Computed values

Al2Ga3N3O3 (Pmm2) / r2SCAN+D3(BJ) / static permittivity: 8.6
IrCsSe₂ (R3m) / MGGAC / mean electron mass: 0.45 m_e